First-principles data

| compound | space group | system | method | result |
|---|---|---|---|---|
| orthorhombic Pd₃Pt₂AuIn₆ | Immm, #71 | - | HSE | E_f -0.59 eV/atom |
| cubic MgMo₂O₄ | Fd3̄m, #227 | - | HSE | E_f -1.71 eV/atom |
| tetragonal TaAs | I4₁md, #109 | strained +4.5% in shear between [001] and [110] | HSE | strain energy per atom 9.788 meV atom⁻¹; τ_shear 4.363 GPa |
| Cd4HgSeTe4 | I-4 | -1.2% uniaxial strain along [110] | HSE | calculated minimum direct energy gap 1.111 eV; strain energy per atom 0.528 meV atom⁻¹; uniaxial stress (tension positive) -0.409 GPa |
| tetragonal Zr₂As | I4/mmm, #139 | 8 GPa | LDA | calculated bandgap 0.00 eV |
| triclinic ordered Ta₅Mo₀.₅W₀.₅ | P1̄, #2 | - | HISS | cell volume per atom 17.7 Å^3/atom |
| xenotime-type LuAsO₄ | - | 6 GPa | HSEsol | calculated bandgap 6.11 eV |
| SrCaSeTe | R3m | - | GGA-PBEsol | me* 0.35 m0 |